## Pd4Ni2Ge3 (space group Amm2)
PET-OMat-S (machine-learned potential) results
heat of formation: -0.5 eV atom⁻¹

## ScInGa4Al6N12 (space group P1)
DFT-r2SCAN results
heat of formation: -1.2 eV atom⁻¹

## GeSb2Se2Te2 (space group Cm)
RPBE results
remark: doubtful: it includes the strain energy of another functional's geometry
heat of formation: -0.1 eV atom⁻¹

## Pb4SnS5 (space group R-3m)
DFT-PBE results
heat of formation: -0.5 eV atom⁻¹

## Zn4TeSSe2 (space group Pm)
DFT-PBEsol results
heat of formation: -0.6 eV atom⁻¹

## PbFCl (space group P6_3/mmc)
DFT (LDA) results
remark: doubtful: it includes the strain energy of another functional's geometry
heat of formation: -2.0 eV atom⁻¹
measured: PbFCl (P4/nmm): formation enthalpy -534.7 kJ/mol (298 K)

## CrMnTe2 (space group R3m)
DFT-PBE results
heat of formation: 0.1 eV atom⁻¹

## ordered Cd0.5Zn0.5GeO3 (space group R3)
DFT-PBE results
heat of formation: -1.5 eV atom⁻¹